1. N1 Nb2 (P3̄1m, trigonal), vacancy-mediated migration of Zr, on the Nb sublattice, in a pair with one Nb vacancy: RPBE on r²SCAN geometries (remark: the same calculation in r2SCAN missed its lab check) activation energy of diffusion at a fixed vacancy concentration 2.97 eV
2. Mo (Im3̄m, cubic), ordered alloy with Cd substituting for 1 of 16 Mo atoms, neutral Mo₁₅Cd supercell, space group Pm-3m, uniaxial tension along [100], transverse stresses relaxed: DFT-r2SCAN distance between the Mo-Mo neighbours that the load stretches most (at 0% tensile strain) 3.232 Å, distance between the Mo-Mo neighbours that the load stretches most (at 1% tensile strain) 3.269 Å, distance between the Mo-Mo neighbours that the load stretches most (at 2.5% tensile strain) 3.325 Å, distance between the Mo-Mo neighbours that the load stretches most (at 5% tensile strain) 3.421 Å, distance between the Mo-Mo neighbours that the load stretches most (at 7.5% tensile strain) 3.516 Å, distance between the Mo-Mo neighbours that the load stretches most (at 10% tensile strain) 3.612 Å
3. gas-phase dissociative electron attachment e⁻ + Fe(CO)4(NCMe) → Fe(CO)3(NCMe)⁻ (rearranged) + CO, NCMe: acetonitrile: ωB97M-V//ωB97X-D3(BJ) (remark: not checked against measurements; the double hybrid and the other functionals disagree) thermochemical threshold energy at 0 K -0.49 eV
4. Si(111) fully capped with H on top Si sites, 5.2 nm⁻² of which have been exchanged for F, one impact of a neutral 25 eV Ar atom, θ = 0°, impact point 0.1 Å from the uppermost Si atom, impact parameter 0.10 Å to an H at +1.5 Å and 0.10 Å to an Si at 0 Å relative to the top, Ts = 0 K: r²SCAN molecular dynamics (remark: one trajectory, not a mean) kinetic energy of the atoms that stay (at the run's end, after 371 fs) 1.70 eV, gain in potential energy (at the run's end, after 371 fs) 11.44 eV, energy carried off by the damping that stands for the surrounding solid (at the run's end, after 371 fs) 4.94 eV
5. reaction of H₃PO₄ with the titanium silicate model compound Ti(OH)₃-OSi(OH)₃ to break the Ti–O bond under aqueous conditions, microsolvated by 3 extra waters, 1 mol/L etchant, metal binds the entering ligand first: ωB97M-V/SMD//B3LYP-D4 (remark: this method missed its lab check; includes the metal's uptake of water; the metal may hold too few waters; forms with a further bridge, which can be much lower, were left out) Gibbs energy of the reactant complex relative to the separated reactants (25 °C) -18.3 kJ/mol, Gibbs energy of the first intermediate relative to the separated reactants (with the bond whole and a new group other than water on the metal, 25 °C) -39.7 kJ/mol, Gibbs energy of the second transition state relative to the separated reactants (Ti-O forms, 25 °C) -3.0 kJ/mol, Gibbs energy of the second intermediate relative to the separated reactants (with the bond whole and a new group other than water on the metal, 25 °C) -37.5 kJ/mol, Gibbs energy of the third transition state relative to the separated reactants (H transfer, 25 °C) -7.9 kJ/mol
6. vacuum-separated HfO₂ (001) slab containing 6 cation planes and constructed from the antipolar orthorhombic structure (space group Pbca), indexed on a 10.0 × 5.2 × 5.0 Å cell, bare, doped with 2 N for O and 1 O vacancy per 52 Å² cell, dopants in the middle layers: one-shot HSE06 on r²SCAN+rVV10 orbitals and geometries (remark: not checked against measurements; includes a rearrangement of a face) solution energy (taking up NH3 and giving off H2O) 2.936 eV per N
7. non-crystalline Ga-Zn oxide of metal composition Ga:Zn = 1:2, O atom (bonded to 4 Zn; 2.64 Å from the defect) at an O vacancy with one H 2.6 Å away (charge -1; as H on metal; the missing O was bonded to 4 Zn; the metals nearest to the vacant site are Zn at 1.5 Å, Zn at 1.6 Å, Zn at 1.8 Å, Zn at 2.1 Å and Zn at 3.5 Å): DFT-r2SCAN (remark: not checked against measurements; a learned potential made the glass; metals trap two of the electrons, and in HSE06 such forms are almost never as stable as charge +1; without the cell's charged background, about 0.2 eV higher per unit of positive charge; with the core hole its sign may differ) initial-state O 1s binding-energy shift (relative to its element's mean in the defect-free film) 0.04 eV, initial-state O 1s binding-energy shift (relative to the same atom without the defect) -0.06 eV
8. Cu (Fm3̄m, cubic), cleavage fracture on a (111) plane decorated with Ag_Cu substitutional defects, 18.09 Ag atoms/nm² (1 per primitive in-plane cell), charge-neutral supercell, cleaved between atomic layers 2.06 Å apart: DFT-r2SCAN (remark: not checked against measurements) relaxed work of separation (both faces together) 2.11 J/m²
9. C (Fd-3m), Se on C's site, charge -1, spin 1/2, about Cs symmetry: DFT-HSE06 (remark: this charge is never the stable one; probably depends on the cell's size) net spin on all the C atoms 0.79 electrons, net spin on all the Se atoms 0.21 electrons
10. Ga3AlP4 (P-43m), interstitial Au, an ordered alloy: DFT-r2SCAN distance from the Au atom to its nearest neighbour, P (charge +1) 2.39 Å, distance from the Au atom to its nearest neighbour, P (charge -1) 2.28 Å
11. alpha-Al₂O₃, complex formed by Al-site Ge and Al-site Hf, charge +1, spin 1/2, about C3 symmetry, nucleus: Al with 6 O at 1.83 to 2.05 Å, 2.92 Å from the atom with the most spin, mean of 3 alike: DFT-HSE06 (remark: this charge is never the stable one) net spin on the atom (in its Voronoi cell) -0.001 electrons, net p spin on the atom (in its PAW sphere) -0.001 electrons
12. [Bi(NH₃)₃(H₂O)₅]³⁺(aq), distorted dodecahedral, singlet: B3LYP-D4/C-PCM with no outer waters O-H bond length of the most positive H 0.971 Å, zero-point energy 615.0 kJ/mol, coordination number of Bi 8